First-principles data

Crystal, Symmetry, Functional, Electronic density of states near the Fermi level (within about 0.2 eV) [states/eV per atom]
V5Ge, Cmmm, HISS, 0.472